Computed values

| Formula | Space group | System | Functional | Remark | Result |
|---|---|---|---|---|---|
| (010) NbMo surface | Cmmm | film thickness 9.2 Å | AM05 | doubtful: it includes the strain energy of another functional's geometry | surface formation energy 2.81 J/m2 |
| Ga$_2$Al$_4$As$_3$Sb$_3$ | Pm | - | r2SCAN+D3(BJ) | - | VRH shear modulus G 38.42 GPa; VRH-averaged elastic modulus E 96.59 GPa; Hill-averaged Poisson ratio 0.257; hardness (Vickers, empirical estimate) 5.801 GPa; polycrystalline longitudinal sound velocity 5.099 km/s; v$_t$ (polycrystal) 2.916 km/s |
| antimony | - | thin film exposing the (10$\bar{1}$1) face, roughly 11 angstroms thick | DFT-PBE | doubtful: a label or description may not fit the structure that was computed | work function φ 4.51 eV |
| (001) rhenium monosilicide surface | P2$_1$3 | film thickness 9.5 Å | DFT-PBEsol | - | DOS near E$_F$ (about ±0.2 eV) 0.601 states/eV per atom |